Relaxed structures from a DFT study of an Al vacancy near the interface of SiO2 on the polar faces of Al0.25Ga0.75N

They can include metastable forms and reference structures, such as a clean host or a free molecule. Learned potentials proposed many of the starting structures, and made any amorphous part.

A periodic cell (Al19Ga59H6N75O73Si33, charge +2, net moment 1 μB), relaxed in r2SCAN:
265
Lattice="11.4786 0 0 -0.4415 11.4701 0 0.8757 -0.6175 24.9292" pbc="T T T"
N 2.31 8.83 0.376
O 2.931 5.502 0.51
N 8.53 7.311 0.544
N 4.578 11.148 0.533
N 9.259 4.282 0.647
N 0.067 6.524 0.645
N 5.624 8.406 0.556
N 1.869 0.469 0.826
N 7.124 2.097 0.812
N 0.914 3.43 0.82
N 10.756 9.659 0.827
N 7.824 10.526 0.82
N 10.341 1.231 0.896
N 4.072 2.752 0.921
N 5.707 5.4 1.128
Ga 1.88 7.066 1.165
Ga 4.15 9.35 1.195
Ga 6.74 0.193 1.295
Ga 3.734 0.884 1.306
Ga 11.07 4.771 1.315
Ga 7.943 5.605 1.312
Ga 10.289 7.836 1.329
Ga 7.25 8.72 1.345
Al 1.075 10.11 1.253
Ga 8.956 2.475 1.388
Al 0.557 1.687 1.452
Ga 5.789 3.332 1.504
Ga 2.65 3.889 1.461
Al 9.497 10.967 1.454
N 4.934 6.236 2.002
N 11.167 4.746 3.248
N 8.038 5.514 3.248
N 1.997 7.031 3.155
N 4.127 9.261 3.198
N 1.122 10.023 3.165
N 6.774 0.151 3.255
N 3.731 0.904 3.267
N 0.632 1.69 3.304
N 8.968 2.466 3.32
N 2.803 4.038 3.344
N 10.296 7.787 3.251
N 7.198 8.566 3.273
N 9.466 10.861 3.311
N 5.909 3.263 3.392
N 5.1 6.208 3.39
Al 2.403 8.792 3.849
Ga 1.958 0.369 3.879
Ga 10.328 1.188 3.942
Ga 9.407 4.258 3.931
Al 3.238 5.779 3.913
Ga 0.183 6.526 3.878
Ga 8.527 7.299 3.934
Al 5.467 8.089 3.881
Ga 10.807 9.577 3.889
Ga 7.677 10.362 3.93
Ga 4.582 11.068 3.911
Ga 7.209 1.914 3.959
Ga 4.124 2.689 3.965
Ga 1.013 3.477 3.959
Al 6.401 4.961 4.014
N 1.95 0.38 5.812
N 3.247 5.796 5.794
N 0.208 6.49 5.833
N 5.436 8.064 5.774
N 2.418 8.768 5.776
N 10.793 9.562 5.817
N 10.329 1.165 5.861
N 7.201 1.882 5.887
N 4.126 2.691 5.883
N 1.004 3.487 5.872
N 9.457 4.26 5.863
N 6.353 5.002 5.862
N 8.543 7.289 5.864
N 7.637 10.362 5.873
N 4.612 11.048 5.868
Al 1.944 7.024 6.43
Al 4.153 9.293 6.45
Al 6.775 0.131 6.495
Ga 3.71 0.875 6.489
Ga 0.63 1.66 6.488
Ga 8.99 2.442 6.473
Ga 5.91 3.213 6.525
Ga 2.791 3.999 6.473
Al 11.198 4.74 6.47
Ga 5.026 6.288 6.525
Ga 10.329 7.79 6.476
Ga 7.194 8.556 6.517
Ga 1.079 10.069 6.465
Ga 9.448 10.83 6.466
Ga 8.109 5.508 6.558
N 11.2 4.705 8.344
N 1.947 6.991 8.317
N 6.775 0.142 8.381
N 3.689 0.919 8.431
N 0.669 1.611 8.42
N 8.993 2.421 8.382
N 2.827 3.954 8.396
N 10.303 7.804 8.413
N 4.195 9.264 8.356
N 1.089 10.128 8.419
N 9.46 10.802 8.39
N 5.881 3.255 8.459
N 8.059 5.477 8.489
N 5.077 6.278 8.501
N 7.154 8.515 8.468
Ga 2.399 8.788 8.927
Ga 10.328 1.136 8.992
Ga 7.227 1.938 9.047
Al 4.13 2.706 8.961
Ga 9.438 4.197 9.048
Ga 0.141 6.497 8.969
Ga 7.678 10.319 9.015
Ga 4.575 11.073 9.04
Al 1.977 0.4 9.066
Ga 1.047 3.425 9.056
Ga 3.289 5.72 9.053
Ga 8.541 7.275 9.124
Ga 10.801 9.572 9.095
Al 6.34 4.982 9.154
Al 5.438 8.041 9.162
N 4.102 2.755 10.791
N 2.38 8.71 10.85
N 10.321 1.145 10.889
N 0.176 6.512 10.889
N 7.715 10.316 10.924
N 2.015 0.414 11.011
N 7.274 1.938 10.989
N 1.01 3.336 10.994
N 9.453 4.127 10.952
N 3.223 5.749 11.031
N 4.547 11.045 11.02
N 6.337 4.955 11.104
N 8.562 7.264 11.056
N 5.361 8.099 11.147
N 10.849 9.602 11.088
Al 1.896 6.982 11.221
Ga 6.81 0.133 11.53
Ga 3.829 1.03 11.538
Al 0.572 1.564 11.578
Al 9.04 2.391 11.577
Ga 5.838 3.106 11.591
Ga 11.217 4.696 11.551
Ga 1.202 10.074 11.595
Ga 9.454 10.855 11.559
Ga 2.766 3.917 11.669
Ga 8.18 5.432 11.687
Ga 7.238 8.559 11.684
Al 3.961 9.355 11.662
Ga 4.999 6.234 11.819
Ga 10.349 7.766 11.769
O 5.084 1.959 13.026
O 2.672 9.732 13.104
O 11.735 0.972 13.191
H 2.813 3.806 13.185
O 6.956 -0.071 13.296
O 9.322 2.138 13.267
O 11.392 5.146 13.294
H 10.556 7.871 13.284
O 8.696 5.272 13.406
O 7.563 8.909 13.447
O 5.031 6.012 13.639
O 9.113 11.039 13.716
Si 10.315 1.087 13.967
Si 7.531 10.404 14.027
Si 10.084 5.229 14.222
Si 5.202 2.239 14.644
O 3.312 7.668 14.609
Si 3.003 9.243 14.671
O 6.376 3.379 14.798
O 4.386 10.026 14.894
Si 4.174 6.328 14.97
O 3.716 2.672 15.116
O 10.14 3.977 15.243
O 3.02 5.206 15.235
O 10.096 6.522 15.237
O 10.631 1.436 15.511
O 6.952 10.456 15.546
O 5.609 0.984 15.564
O 1.146 3.232 15.681
Si 2.689 3.72 15.791
O 1.84 9.464 15.777
Si 5.399 10.881 15.819
Si 11.065 2.934 16.025
O 7.759 5.519 15.952
Si 7.119 4.008 16.105
Si 8.937 6.608 16.342
O 5.066 6.537 16.356
O 8.564 8.19 16.565
O 10.851 9.573 16.642
O 8.127 2.936 16.779
Si 0.909 9.284 17.106
O 5.93 4.216 17.194
O 4.954 10.488 17.312
O 3 3.736 17.358
Si 9.41 9.323 17.367
O 10.623 3.028 17.598
Si 5.597 5.721 17.694
O 8.56 10.678 17.671
O 9.462 6.14 17.816
O 1 7.818 17.85
Si 9.074 2.902 18.103
O 1.4 10.39 18.198
O 6.919 6.211 18.574
Si 3.124 4.566 18.709
O 4.376 5.597 18.743
Si 4.915 10.963 18.843
O 8.898 1.528 18.921
O 1.807 5.475 18.946
O 9.817 8.827 18.87
Si 8.433 -0.008 18.992
O 4.423 0.826 18.98
Si 8.432 5.707 18.985
O 8.578 4.092 19.12
O 6.852 -0.057 19.214
Si 1.371 7.003 19.217
Si 1.637 -0.467 19.686
O 1.973 1.113 19.741
O 4.43 9.671 19.715
O 3.353 3.37 19.769
Si 3.451 1.766 19.888
O 2.575 7.793 19.937
Si 9.908 9.781 20.185
O 11.158 10.784 20.163
O 11.609 6.821 20.292
O 8.608 10.715 20.305
O 8.948 6.35 20.407
Si 3.259 9.068 20.656
O 2.148 10.252 20.768
Si 10.23 7.091 21.048
O 10.042 8.66 21.334
O 4.048 1.662 21.381
O 5.049 10.904 22.038
O 3.618 8.53 22.175
Si 5.088 0.941 22.323
O 6.517 1.707 22.471
O 10.289 6.539 22.713
Ga 7.16 3.267 22.924
O 6.137 8.549 22.864
O 1.6 7.278 23.162
O 8.722 4.013 23.267
O 11.509 4.24 23.29
O 10.185 1.928 23.38
O 7.588 6.315 23.429
Ga 5.959 10.241 23.448
O 8.088 -0.519 23.544
O 1.588 0.931 23.453
Si 2.701 8.398 23.5
O 10.305 10.466 23.504
O 8.785 8.469 23.562
O 2.068 9.906 23.619
O 4.17 0.748 23.708
O 5.665 3.823 23.738
Ga 0.583 5.91 23.66
Si 10.175 3.464 23.782
Si 9.047 6.921 23.76
Ga 11.334 0.647 23.853
O 5.074 6.342 23.865
Si 6.358 7.355 23.856
Si 2.757 -0.003 23.998
Si 8.852 10.011 23.982
H 8.019 1.377 24.721
H 1.848 2.772 24.727
Si 5.314 5.015 24.731
H 11.543 9.122 24.736
H 4.957 2.165 24.834

A periodic cell (Al19Ga59H6N75O73Si33, charge +3), relaxed in r2SCAN:
265
Lattice="11.4786 0 0 -0.4415 11.4701 0 0.8757 -0.6175 24.9292" pbc="T T T"
N 2.331 8.804 0.363
N 8.515 7.134 0.474
N 9.448 4.112 0.65
O 6.453 4.718 0.637
N 3.193 5.572 0.59
N 0.194 6.392 0.625
N 5.461 8.081 0.601
N 4.614 11.111 0.58
N 1.888 0.39 0.816
N 7.265 1.848 0.807
N 1.039 3.311 0.828
N 10.79 9.523 0.803
N 7.806 10.287 0.802
N 10.369 1.076 0.889
N 4.176 2.669 0.98
Ga 4.115 9.302 1.135
Ga 1.989 6.96 1.152
Ga 10.355 7.671 1.183
Al 1.086 10.023 1.242
Ga 6.82 0.036 1.33
Ga 3.727 0.831 1.33
Ga 11.213 4.66 1.291
Ga 8.155 5.387 1.257
Ga 7.202 8.491 1.253
Al 0.58 1.599 1.435
Ga 9.049 2.35 1.379
Ga 5.959 3.087 1.436
Ga 2.784 3.944 1.405
Al 9.507 10.804 1.396
N 5.587 6.372 2.328
N 4.724 6.106 2.99
N 11.227 4.665 3.245
N 8.111 5.411 3.215
N 1.969 7.007 3.19
N 10.288 7.699 3.168
N 7.211 8.482 3.229
N 4.117 9.252 3.186
N 1.132 9.962 3.161
N 6.797 0.045 3.276
N 3.722 0.863 3.28
N 0.635 1.599 3.295
N 9.002 2.377 3.324
N 5.952 3.16 3.344
N 2.809 3.948 3.339
N 9.487 10.768 3.273
Ga 10.82 9.476 3.847
Ga 1.952 0.295 3.885
Ga 10.353 1.083 3.93
Ga 1.031 3.364 3.944
Ga 9.508 4.151 3.924
Ga 0.15 6.474 3.854
Ga 8.553 7.217 3.899
Al 2.398 8.745 3.866
Ga 7.745 10.288 3.916
Ga 4.566 11.073 3.923
Ga 7.264 1.792 3.962
Ga 4.138 2.644 3.951
Al 2.979 5.662 3.96
Al 5.545 8.419 3.986
Al 6.68 4.654 4.064
N 1.957 0.321 5.815
N 6.36 4.949 5.818
N 3.251 5.743 5.782
N 0.213 6.431 5.819
N 8.552 7.227 5.835
N 5.438 8.023 5.769
N 2.425 8.723 5.786
N 10.8 9.493 5.788
N 10.339 1.091 5.852
N 7.212 1.822 5.882
N 4.143 2.636 5.87
N 1.017 3.421 5.864
N 9.468 4.194 5.856
N 7.647 10.291 5.858
N 4.621 10.993 5.87
Al 1.938 6.985 6.437
Al 6.789 0.067 6.501
Ga 3.709 0.824 6.497
Ga 0.635 1.597 6.495
Ga 9.01 2.372 6.476
Ga 5.91 3.137 6.537
Ga 2.797 3.924 6.482
Al 11.215 4.68 6.466
Ga 5.027 6.231 6.502
Ga 10.341 7.733 6.473
Ga 7.232 8.495 6.535
Al 4.133 9.255 6.483
Ga 1.074 10.016 6.473
Ga 9.466 10.761 6.466
Ga 8.141 5.46 6.561
N 11.207 4.655 8.336
N 1.951 6.947 8.311
N 6.783 0.092 8.38
N 3.694 0.874 8.431
N 0.673 1.56 8.421
N 8.999 2.367 8.377
N 2.833 3.905 8.393
N 10.306 7.757 8.405
N 4.196 9.218 8.368
N 1.091 10.079 8.423
N 9.465 10.748 8.385
N 5.887 3.209 8.453
N 8.061 5.428 8.477
N 5.082 6.23 8.468
N 7.16 8.465 8.465
Ga 2.396 8.74 8.949
Ga 10.333 1.081 9.001
Al 4.133 2.658 8.971
Ga 9.447 4.144 9.045
Ga 0.145 6.448 8.969
Ga 7.688 10.273 9.028
Al 1.981 0.353 9.08
Ga 7.236 1.888 9.055
Ga 1.048 3.374 9.064
Ga 3.289 5.676 9.051
Ga 8.55 7.228 9.132
Ga 10.805 9.525 9.111
Ga 4.581 11.033 9.055
Al 6.341 4.937 9.154
Al 5.442 7.996 9.165
N 4.105 2.715 10.793
N 10.32 1.102 10.892
N 9.452 4.087 10.942
N 0.177 6.473 10.88
N 2.38 8.667 10.868
N 7.719 10.276 10.931
N 2.019 0.378 11.016
N 7.273 1.901 10.989
N 1.01 3.294 10.997
N 3.222 5.71 11.017
N 4.55 11.011 11.022
N 6.331 4.92 11.099
N 8.562 7.228 11.054
N 5.363 8.064 11.135
N 10.853 9.567 11.094
Al 1.893 6.938 11.24
Ga 6.813 0.095 11.537
Ga 3.833 0.995 11.563
Al 0.57 1.52 11.588
Al 9.042 2.353 11.58
Ga 5.836 3.067 11.603
Ga 11.214 4.657 11.551
Ga 1.206 10.043 11.624
Ga 9.456 10.817 11.589
Ga 2.768 3.879 11.669
Ga 8.178 5.393 11.68
Ga 7.238 8.522 11.694
Al 3.963 9.323 11.67
Ga 4.992 6.205 11.816
Ga 10.354 7.728 11.771
O 5.073 1.93 13.033
O 2.668 9.751 13.103
O 11.722 0.91 13.192
H 2.822 3.784 13.184
O 6.941 -0.103 13.301
O 9.325 2.106 13.264
O 11.393 5.143 13.279
H 10.56 7.847 13.283
O 8.696 5.232 13.388
O 7.544 8.878 13.457
O 4.982 6.058 13.634
O 9.092 11.008 13.73
Si 10.307 1.054 13.981
Si 7.505 10.371 14.046
Si 10.083 5.224 14.209
O 3.226 7.687 14.625
Si 5.2 2.236 14.653
Si 2.966 9.272 14.687
O 6.373 3.381 14.767
O 4.364 10.02 14.928
Si 4.117 6.356 14.966
O 3.718 2.679 15.122
O 10.148 3.978 15.227
O 2.99 5.207 15.217
O 10.079 6.542 15.186
O 10.626 1.431 15.514
O 5.608 0.983 15.577
O 6.914 10.429 15.559
O 1.146 3.214 15.668
Si 2.681 3.723 15.792
O 1.81 9.574 15.777
O 7.735 5.564 15.898
Si 5.373 10.88 15.853
Si 11.064 2.934 16.018
Si 7.108 4.047 16.068
O 5.014 6.577 16.34
Si 8.918 6.655 16.289
O 8.573 8.247 16.513
O 10.815 9.698 16.625
O 8.121 2.984 16.75
O 5.902 4.254 17.14
Si 0.869 9.418 17.105
Si 9.378 9.393 17.342
O 2.983 3.758 17.36
O 4.916 10.521 17.361
O 10.621 3.053 17.584
Si 5.565 5.75 17.662
O 8.488 10.723 17.654
O 9.443 6.182 17.753
O 0.975 7.947 17.823
Si 9.065 2.953 18.08
O 1.344 10.53 18.213
O 6.89 6.257 18.511
Si 3.072 4.631 18.69
O 4.358 5.618 18.727
O 9.803 8.903 18.839
Si 5.318 -0.376 18.862
O 4.367 0.948 18.936
O 8.897 1.579 18.899
O 1.767 5.568 18.861
Si 8.408 5.761 18.922
Si 8.396 0.059 18.977
O 8.564 4.15 19.074
O 6.811 0.077 19.222
Si 1.343 7.093 19.165
Si 1.576 -0.397 19.734
O 3.242 3.46 19.791
O 2.617 7.842 19.842
O 2.014 1.149 19.945
Si 3.462 1.875 19.916
O 4.411 9.897 19.887
O 11.588 6.947 20.237
Si 9.857 9.835 20.17
O 11.081 10.883 20.174
O 8.901 6.452 20.309
O 8.54 10.75 20.282
Si 3.197 9.113 20.635
O 2.019 10.212 20.788
Si 10.192 7.135 21.01
O 4.326 1.864 21.308
O 9.972 8.712 21.319
O 3.599 8.595 22.144
O 10.188 6.471 22.549
Si 4.978 1.714 22.708
O 6.286 0.849 22.925
O 2.845 4.59 23.085
O 11.572 4.172 23.245
O 1.578 7.264 23.22
O 5.937 8.706 23.174
O 5.37 3.47 23.34
O 8.898 4.16 23.301
O 1.436 0.846 23.449
O 10.118 1.862 23.384
O 5 6.19 23.353
O 7.431 6.157 23.409
O 8.609 8.229 23.544
Si 2.681 8.385 23.473
O 7.814 10.806 23.456
Ga 1.291 5.486 23.582
O 2.064 9.897 23.594
O 10.361 10.225 23.602
Ga 6.036 10.541 23.572
O 3.924 0.935 23.676
Ga 7.15 4.255 23.707
Si 9.044 6.684 23.657
Ga 11.196 0.507 23.829
Si 10.277 3.407 23.759
Si 4.217 4.843 23.831
Si 6.148 7.266 23.829
Si 2.644 -0.018 23.994
Si 8.877 9.755 23.956
H 8.165 1.207 24.71
H 1.934 2.678 24.731
H 11.599 9.003 24.712
H 5.066 2.098 24.906

A periodic cell (Al19Ga59H6N75O73Si33, charge +1, net moment 2 μB), relaxed in r2SCAN:
265
Lattice="11.4786 0 0 -0.4415 11.4701 0 0.8757 -0.6175 24.9292" pbc="T T T"
H 4.2 2.731 0.002
N 2.332 8.807 0.37
N 3.087 5.543 0.514
N 8.526 7.163 0.475
N 0.182 6.399 0.633
N 5.484 8.107 0.585
N 4.611 11.114 0.598
N 9.431 4.131 0.654
O 6.445 4.775 0.671
N 1.889 0.4 0.831
N 7.244 1.887 0.832
N 1.019 3.308 0.843
N 10.797 9.548 0.814
N 7.807 10.309 0.809
N 10.358 1.089 0.906
N 4.179 2.685 1.004
Ga 1.989 6.955 1.178
Ga 10.357 7.689 1.194
Ga 4.14 9.278 1.175
Ga 11.2 4.666 1.31
Ga 8.147 5.423 1.294
Ga 7.183 8.495 1.293
Al 1.099 10.028 1.264
Ga 6.817 0.064 1.352
Ga 3.74 0.842 1.358
Ga 9.034 2.372 1.4
Ga 2.778 3.952 1.425
Al 9.5 10.816 1.423
Al 0.572 1.603 1.461
Ga 5.947 3.153 1.485
N 4.465 5.938 2.849
N 8.172 5.42 3.232
N 1.912 7.004 3.203
N 10.299 7.717 3.174
N 7.262 8.548 3.246
N 4.143 9.216 3.204
N 1.146 9.964 3.175
N 6.8 0.085 3.293
N 3.743 0.85 3.302
N 0.62 1.577 3.315
N 9.001 2.382 3.34
N 11.213 4.658 3.261
N 5.568 6.36 3.313
N 9.49 10.779 3.292
N 5.954 3.226 3.383
N 2.735 3.886 3.355
Ga 10.824 9.484 3.847
Ga 1.967 0.299 3.888
Ga 10.337 1.085 3.939
Ga 4.141 2.661 3.945
Ga 9.479 4.166 3.933
Al 2.993 5.638 3.906
Ga 0.14 6.47 3.855
Ga 8.558 7.239 3.882
Al 5.555 8.142 3.883
Al 2.414 8.723 3.857
Ga 7.725 10.3 3.92
Ga 4.591 11.017 3.918
Ga 7.238 1.858 3.968
Ga 1 3.349 3.954
Al 6.537 4.9 3.977
N 1.961 0.322 5.825
N 6.381 4.942 5.835
N 3.238 5.733 5.774
N 0.205 6.429 5.833
N 8.554 7.232 5.836
N 5.451 8.04 5.777
N 2.431 8.718 5.79
N 10.805 9.495 5.796
N 10.339 1.093 5.868
N 7.215 1.825 5.896
N 4.148 2.641 5.877
N 1.008 3.414 5.882
N 9.476 4.192 5.874
N 7.655 10.305 5.874
N 4.625 10.999 5.878
Al 1.944 6.973 6.417
Al 6.792 0.074 6.488
Ga 3.723 0.829 6.478
Ga 0.636 1.596 6.489
Ga 9.006 2.378 6.468
Ga 5.925 3.164 6.509
Ga 2.799 3.931 6.459
Al 11.212 4.678 6.464
Ga 8.13 5.454 6.538
Ga 5.039 6.237 6.454
Ga 10.335 7.73 6.459
Ga 7.216 8.5 6.506
Al 4.161 9.248 6.451
Ga 1.085 10.01 6.454
Ga 9.464 10.761 6.458
N 11.209 4.652 8.344
N 1.952 6.944 8.311
N 6.785 0.092 8.38
N 3.695 0.872 8.429
N 0.673 1.558 8.425
N 9.001 2.368 8.382
N 2.833 3.901 8.387
N 10.307 7.756 8.403
N 4.2 9.219 8.359
N 1.093 10.078 8.417
N 9.468 10.749 8.389
N 5.889 3.209 8.451
N 8.067 5.43 8.478
N 5.083 6.23 8.461
N 7.165 8.466 8.462
Al 4.138 2.659 8.948
Ga 0.145 6.447 8.949
Ga 2.404 8.741 8.916
Ga 10.333 1.084 8.986
Ga 7.233 1.891 9.035
Ga 1.055 3.373 9.047
Ga 9.444 4.147 9.032
Ga 3.301 5.671 9.021
Ga 7.685 10.268 9.008
Ga 4.583 11.028 9.028
Al 1.983 0.351 9.056
Al 6.342 4.939 9.128
Ga 8.547 7.227 9.112
Al 5.446 7.99 9.136
Ga 10.807 9.52 9.084
N 4.106 2.71 10.781
N 2.384 8.667 10.846
N 10.321 1.101 10.886
N 9.455 4.085 10.939
N 0.179 6.47 10.872
N 7.717 10.274 10.922
N 2.015 0.372 11.006
N 7.276 1.897 10.981
N 1.014 3.291 10.991
N 3.228 5.706 11.005
N 8.564 7.225 11.048
N 4.552 11.005 11.012
N 6.333 4.918 11.091
N 5.367 8.06 11.127
N 10.853 9.56 11.08
Al 1.901 6.936 11.189
Ga 6.813 0.094 11.522
Ga 3.828 0.985 11.52
Ga 11.22 4.655 11.532
Ga 9.457 10.812 11.546
Al 0.571 1.518 11.573
Al 9.041 2.351 11.566
Ga 5.84 3.065 11.577
Al 3.968 9.315 11.645
Ga 1.206 10.031 11.584
Ga 2.772 3.878 11.652
Ga 8.179 5.391 11.663
Ga 7.24 8.518 11.678
Ga 4.994 6.203 11.796
Ga 10.357 7.723 11.753
O 5.089 1.936 13.026
O 2.682 9.721 13.096
O 11.723 0.924 13.187
H 2.831 3.786 13.17
O 6.94 -0.103 13.292
O 9.318 2.106 13.258
O 11.389 5.124 13.272
H 10.566 7.841 13.266
O 8.688 5.23 13.384
O 7.542 8.879 13.448
O 4.986 6.062 13.626
O 9.092 11.009 13.74
Si 10.303 1.052 13.966
Si 7.507 10.372 14.033
Si 10.079 5.216 14.194
Si 5.209 2.231 14.639
O 3.242 7.68 14.665
Si 2.971 9.264 14.678
O 6.376 3.38 14.774
O 4.357 10.029 14.937
Si 4.133 6.345 14.964
O 3.724 2.666 15.114
O 10.148 3.979 15.229
O 3.002 5.197 15.215
O 10.08 6.533 15.178
O 10.627 1.43 15.503
O 6.913 10.424 15.55
O 5.618 0.985 15.576
O 1.151 3.211 15.664
Si 2.69 3.712 15.781
O 1.801 9.562 15.759
O 7.741 5.549 15.902
Si 5.377 10.88 15.853
Si 11.067 2.929 16.007
Si 7.118 4.032 16.073
O 5.034 6.548 16.341
Si 8.925 6.642 16.285
O 8.573 8.233 16.509
O 10.815 9.688 16.619
O 8.133 2.967 16.747
Si 0.871 9.404 17.094
O 5.923 4.231 17.158
O 2.999 3.743 17.348
Si 9.378 9.382 17.336
O 4.927 10.519 17.363
O 10.631 3.039 17.578
O 8.487 10.711 17.648
Si 5.578 5.728 17.669
O 9.453 6.17 17.746
O 0.968 7.934 17.815
Si 9.077 2.938 18.078
O 1.358 10.52 18.19
O 6.903 6.243 18.515
Si 3.078 4.612 18.683
O 4.367 5.596 18.729
O 1.773 5.552 18.83
O 9.799 8.888 18.829
Si 5.323 -0.395 18.872
O 4.381 0.935 18.947
O 8.904 1.563 18.893
Si 8.425 5.752 18.925
Si 8.402 0.042 18.979
O 8.579 4.139 19.067
O 6.819 0.055 19.226
Si 1.346 7.075 19.156
Si 1.587 -0.418 19.718
O 3.238 3.439 19.779
O 2.631 7.82 19.808
O 2.029 1.124 19.939
Si 3.474 1.858 19.935
O 4.407 9.874 19.885
O 11.082 10.88 20.126
O 11.599 6.916 20.229
Si 9.871 9.82 20.162
O 8.921 6.448 20.301
O 8.551 10.73 20.277
Si 3.198 9.077 20.64
O 2.008 10.168 20.763
Si 10.21 7.118 21.025
O 4.326 1.86 21.32
O 10.019 8.703 21.302
O 3.579 8.536 22.131
O 10.182 6.472 22.556
Si 4.978 1.749 22.736
O 6.257 0.835 22.923
O 2.835 4.677 22.965
O 5.928 8.719 23.128
O 11.553 4.199 23.247
O 1.54 7.304 23.248
O 5.356 3.474 23.323
O 8.867 4.13 23.287
O 5.031 6.191 23.35
O 1.434 0.834 23.445
O 10.139 1.879 23.377
O 7.45 6.192 23.403
O 8.635 8.269 23.515
Si 2.685 8.389 23.498
O 7.805 10.826 23.463
Ga 1.286 5.505 23.604
O 2.145 9.934 23.571
O 10.354 10.253 23.588
Ga 6.03 10.534 23.603
O 3.9 1.013 23.705
Si 9.048 6.729 23.677
Si 10.26 3.424 23.772
Ga 7.141 4.308 23.759
Si 4.184 4.865 23.782
Si 6.157 7.301 23.843
Ga 11.197 0.526 23.864
Si 2.657 0.009 24.017
Si 8.875 9.786 23.977
H 8.135 1.255 24.736
H 1.913 2.672 24.748
H 11.602 9.028 24.723
